Computed values

compound  system  functional  remark  calculated mean energy of the third-lowest minority-spin impurity band in the gap (above the valence band edge) [eV]  calculated bottom of the third-lowest minority-spin impurity band in the gap (above the valence band edge) [eV]  calculated top of the third-lowest minority-spin impurity band in the gap (above the valence band edge) [eV]  filling of the third-lowest minority-spin impurity band in the gap [%]  share on Be of the third-lowest minority-spin impurity band in the gap [%]  share on Be's neighbors of the third-lowest minority-spin impurity band in the gap [%]
4H-SiC (P63mc) doped with beryllium to 3.0×10²¹ cm⁻³ (6.25% of the carbon sites)  periodically repeated neutral dopants, k site coordinated by 4 Si, r2SCAN lattice constants of the pristine host, site symmetry 3m, no SOC  TASK on r²SCAN geometries  not checked against measurements; another form is close in energy, and other methods may prefer it; the valence band edge is ill-defined  1.70  0.89  2.49  6.0  29  37